First-principles data

Task: estimate the PBEsol result for Ni3Pt in P-6m2 (on the lattice of Ni3Fe).
Answer: magnetic moment per atom 0.55 Bohr magnetons per atom
In experiments on unstrained Ni0.75Pt0.25 (alloy), the saturation moment per atom is 0.44 μB.

Q: What does PBE+rVV10L give for hexagonal MnTe in P6_3/mmc (+0.5% (11-20) biaxial strain)?
A: The magnetic moment per atom is 0.00 Bohr magnetons per atom.

Task: estimate the PBEsol+U result for MgNiTi2O6 in R3 (+2% biaxial strain in the (0001) plane, other dimensions held).
Answer: magnetic moment per atom 0.20 Bohr magnetons per atom

Q: What does PBE give for orthorhombic Sc5Ni2In4 in Pbam?
A: The magnetic moment per atom is 0.00 Bohr magnetons per atom.